According to PET-OMat-S (machine-learned potential), Co3InN (#221) has an enthalpy of formation of -0.07 eV/atom.

At the DFT (r2SCAN) level, IrInS (#31) shows an enthalpy of formation of -0.40 eV/atom.

At the optB88-vdW level, TiRhAl6 (#123) (remark: doubtful: it includes the strain energy of another functional's geometry) shows an enthalpy of formation of -0.42 eV/atom.

At the DFT-PBEsol level, ZrSn3O8 (#47) shows an enthalpy of formation of -2.16 eV/atom.

At the PET-OMat-S (machine-learned potential) level, PbSiGe4 (#9) shows an enthalpy of formation of 0.13 eV/atom.

According to optB88-vdW, Pb4GeTe5 (#139) has an enthalpy of formation of -0.41 eV/atom.

According to rVV10, AgGeSeS2 (#12) has an enthalpy of formation of -0.21 eV/atom.

According to MS0, ThSF2 (Pmmn) has an enthalpy of formation of -3.38 eV/atom.